YZnPO (space group R$\bar{3}$m, #166), +4.5% shear strain between [1-100] and [11-20] | r2SCAN (remark: without LO-TO splitting) | top zone-centre optical mode: 468 cm⁻¹
SiCl3 (space group R-3), at 6 GPa | HSE06+D3 (remark: without LO-TO splitting) | top zone-centre optical mode: 661 cm⁻¹